Computed values

Calculations on the etch step CHF3(g) → CF2 (near the surface, with no covalent bond to it) + F (on 1 Ti) + H (on 1 O), with the surface's Ti-O parted (CHF3 breaking its C-F bond) on pristine (001) facet of anatase TiO2 (1.28 nm² cell) with ωB97M-V//r2SCAN+rVV10 (remark: not checked against measurements; a higher saddle may lie on the way; other bonds change too; the saddle covers only a later part of the step; the surface is metastable, as it has a lower form) yield an intrinsic activation energy (relative to the adsorbed reactant) of 0.80 eV, an E_TS − E_separated reactants of 0.18 eV and a maximum energy climb along the reaction path, from any state to a later one of 0.80 eV.
Calculations on the etch step (*NH)2(*O)SiF + HF(g) + HF(g) → (*NH)2SiF2 + *OH + HF(g) (HF breaking the Si-O back bond, with a second HF as the proton's relay; NH in place of two of the site's O neighbours) on α-cristobalite SiO2(101) with 4.9 single silanols per nm² (1.63 nm² cell) with RPBE//r2SCAN+rVV10 (remark: r2SCAN+rVV10 missed its lab check on barriers; a higher saddle may lie on the way; the saddle covers only a later part of the step) yield an energy barrier from the adsorbed reactants to the transition state of 2.04 eV and an energy of the transition state with respect to the infinitely separated reactants of 1.28 eV.
Calculations on the etch step (*N)SiF3 + HF(g) → *NH + SiF4(g) (HF breaking the last Si-N back bond, with a neighbouring group of the surface as the proton's relay; once the site has reacted with 2 HF; the site also has a dative bond to *NH2) on amorphous Si3N4 with 4.3 NH2 and 4.3 NH per nm² (at the Si that starts bonded to F at 1.61, F at 1.61, F at 1.63, N at 1.73 and N at 2.15 Å, whose 1.73 Å bond breaks, 1.16 nm² cell) with rev-vdW-DF2//r2SCAN+rVV10 (remark: r2SCAN+rVV10 missed its lab check on barriers; a barrierless path may exist; a lower path may exist; its edge-sharing tetrahedra may be unusually reactive; one patch of a glass that a learned potential made; one site of one small amorphous model; the saddle covers only part of the step; the surface is metastable, as it has a lower form) yield an energy barrier from the adsorbed reactants to the transition state of 2.16 eV, an energy of the transition state with respect to the infinitely separated reactants of 1.32 eV and an activation barrier in the backward direction from an intermediate of 2.48 eV.
Calculations on the reaction C2H4(g) → C2H4* (addition to dangling bonds; one C atom bonds to each site) at the two atoms of one dimer (bare Ge and bare Ge) on otherwise Cl-covered Ge(001)-2×1 (2.56 nm² cell) with RPBE//r2SCAN+rVV10 (remark: r2SCAN+rVV10 missed its lab check on barriers) yield an activation barrier from the adsorbed state of 0.23 eV, an E_TS − E(separated reactants) of -0.09 eV and a reverse activation energy of 0.71 eV.
With rev-vdW-DF2//r2SCAN+rVV10, we obtain for the reaction N-AlCl2* + NH3 + NH3 → N-AlCl(NH2)* + NH3·HCl (co-reactant's ligand exchange; following N-H* + AlCl3 → N-AlCl2* + HCl; the grafted Al is bonded to one N and two NH2 of the surface) on AlN(10-10) slab whose top Al atoms each carry one NH2 and whose top N atoms each carry one H (0.93 nm² cell) (remark: r2SCAN+rVV10 missed its lab check on barriers) an E_a (from the adsorbed state) of 0.82 eV, a barrier height measured from the separated reactants of -0.04 eV and a reverse barrier, transition-state energy minus that of an intermediate of 0.79 eV.
Calculations on the reaction Si-H* + Ta(NMe2)5 → Si-NMe2* + TaH(NMe2)4 (ligand's swap with surface hydrogen) on Si(100)-(2×1) with a monolayer of hydrogen (one H on every dimerized Si) (1.18 nm² cell) with rev-vdW-DF2//r2SCAN+rVV10 (remark: not checked against measurements) yield an E_a (from the adsorbed state) of 1.19 eV, a barrier height measured from the separated reactants of 0.39 eV, an activation barrier for the reverse reaction, starting from the adsorbed products of 0.28 eV and an overall E_a (max. rise from any state to a later state, incl. desorption) of 1.19 eV.
Calculations on the reaction BH2* → BH* + H* (decomposition of an adsorbed fragment; the group's H moves to a surface C atom that is bonded to its site) at the two atoms of one dimer (C-BH2 and bare C) on otherwise H-covered diamond(001)-2×1 (1.01 nm² cell) with ωB97M-V//r2SCAN+rVV10 with a CCSD(T) cluster correction (remark: r2SCAN+rVV10 missed its lab check on barriers; the surface rearranged as it relaxed) yield an activation energy of 1.08 eV.
Calculations on the reaction Zn(C2H5)2(g) + H* → ZnC2H5* + C2H6(g) (exchange with a surface group; the molecule's C atom bonds to the surface group's H atom, and the rest of the molecule stays on the surface) at a surface P atom on hydrogen-covered In0.5Ga0.5P(001)-(2×2) surface (one H on each dimer, 1.28 nm² cell) with HSE06-D3(BJ)//r2SCAN+rVV10 (remark: not checked against measurements; one random arrangement of the alloy) yield an E_a (from the adsorbed state) of 0.76 eV, a barrier height measured from the separated reactants of -0.13 eV, an activation barrier for the reverse reaction, starting from the adsorbed products of 1.45 eV and an overall E_a (max. rise from any state to a later state, incl. desorption) of 0.76 eV.
Calculations on the ligand transfer F* + Al(C2H5)3 → C2H5* + AlF(C2H5)2, which hands C2H5 to a top In atom (originally bonded to 6 F) on InF3(01-12) facet (1.17 nm² cell) with r2SCAN+rVV10 (remark: this method missed its lab check on barriers; a lower path may exist; the saddle may be that of another motion) yield an intrinsic activation energy (relative to the adsorbed reactant) of 0.56 eV, an E_TS − E_separated reactants of -1.76 eV and a reverse activation barrier relative to the adsorbed products of 0.57 eV.
Calculations on the reaction TiCl3* → TiCl2* + Cl* (further dissociation; following TiCl4 → TiCl3* + Cl*; the grafted Ti is bonded to two O of the surface) on unpassivated monoclinic HfO2(-111) surface (1.31 nm² cell) with r2SCAN+rVV10 (remark: not checked against measurements) yield an activation energy of 0.08 eV and a reverse activation energy of 0.18 eV.
Calculations on the etch step HF(g) → F (on 1 Ga) + H (on 1 P) (HF splitting its H-F bond, starting over Ga and P) on unpassivated GaP(110) surface (1.25 nm² cell) with RPBE//r2SCAN+rVV10 (remark: not checked against measurements) yield an intrinsic activation energy (relative to the adsorbed reactant) of 0.18 eV, an E_TS − E_separated reactants of -0.09 eV and a reverse activation energy of 0.50 eV.
With RPBE//r2SCAN+rVV10, we obtain for the ligand transfer F* + In(CH3)3 → CH3* + InF(CH3)2, which hands CH3 to a top Zr atom (originally bonded to 6 F) on β-ZrF4 (100) surface (1.54 nm² cell) (remark: r2SCAN+rVV10 missed its lab check on barriers; a lower path may exist) an intrinsic activation energy (relative to the adsorbed reactant) of 0.61 eV, an E_TS − E_separated reactants of 0.74 eV and a reverse activation barrier relative to the adsorbed products of 0.10 eV.
Calculations on the reaction O-H* + InMe2(dmp) → O-InMe(dmp)* + CH4 (first ligand exchange; dmp = 3-dimethylaminopropyl) on OH-covered a-InGaZnO4 with 6.9 OH sites per nm² (1.16 nm² cell) with r2SCAN+rVV10 (remark: this method missed its lab check on barriers; one patch of a glass that a learned potential made) yield an E_a (from the adsorbed state) of 0.70 eV, a barrier height measured from the separated reactants of -0.55 eV, an activation barrier for the reverse reaction, starting from the adsorbed products of 1.83 eV and an overall E_a (max. rise from any state to a later state, incl. desorption) of 0.70 eV.
Calculations on the reaction Al(CH3)3(g) → Al(CH3)2* + CH3* (dissociative adsorption; Al(CH3)2 goes to the N atom and CH3 to the In atom) at two bonded surface atoms (bare In and bare N) on clean (11-20) surface of InN (1.40 nm² cell) with r2SCAN+rVV10 (remark: this method missed its lab check on barriers; the saddle covers only part of the step; the saddle may be that of another motion) yield an activation barrier from the adsorbed state of 0.40 eV, an E_TS − E(separated reactants) of -2.41 eV and a reverse activation energy of 0.15 eV.
Calculations on the etch step Br2(g) → Br and Br, at the surface (Br2 breaking its Br-Br bond) on hexagonal La2O3(0001) with no adsorbates (1.20 nm² cell) with rev-vdW-DF2//r2SCAN+rVV10 (remark: not checked against measurements; a lower path may exist; no saddle was found) yield an energy barrier from the adsorbed reactants to the transition state of 0.20 eV.
Calculations on the reaction Mg-O + HF → Mg-F + H-O of one molecule with one Mg-O bond in amorphous-phase MgAl2O4 (at one 1.96 Å bond picked for a low transition state, with the attacked Mg bonded to 5 O, and the leaving O to 2 Al and 1 Mg at angles of 109° and 133° to the bond) with rev-vdW-DF2 on r2SCAN+rVV10 geometries (remark: barely checked against measurements; a learned potential made the glass; other bonds change too; probably about 0.2 eV too low, to judge by coupled cluster on molecules; the search is unsure in glasses with a metal; includes the molecule's move from another atom, where it may react more easily; the attacked bond doesn't fully break) yield an E_TS − E(lowest state of the molecule beside the bond) of 0.20 eV.